Crystal & Functional & Reaction energy ΔE on oxide [eV] & Decimal logarithm of the selectivity in favour of oxide & log10 of the saturation exposure for the hole, in Pa·s & log10 of the fractional coverage θ on the less reactive surface \\
\hline
GeF(OEt)3, 200 °C & PBE-D3 & -0.12 & 0.61 & 4.47 & -0.28 \\